Q: What does MS1 give for a neutral calcium vacancy in SrCaBi6 (P4/mmm) (32-atom host supercell) (remark: doubtful)?
A: The DOS near EF (about ±0.4 eV) is 0.512 states/eV per atom.

Task: estimate the HSE06 result for tungsten at the molybdenum position in V2Mo2Al3 (R-3m) (1 out of 8).
Answer: DOS near EF (about ±0.4 eV) 0.472 states/eV per atom